Calculated properties

[rev-vdW-DF2] cyclo[C(C)CCHCHCH]* → CCHCHCHCC* on Ir(111): length of the breaking C-C bond at the TS = 1.96 Å, rigid-slab imaginary frequency at the first-order saddle point, given as a positive number = 429 cm⁻¹, net QTAIM charge on the adsorbate in the transition state = -0.61 e, E_ZPE(TS) − E_ZPE(IS) = -0.07 eV